First-principles data

Q: What does HSE06 give for La2FeGaC [P4/mmm] (remark: doubtful)?
A: The volume is 22.5 Å³ per atom.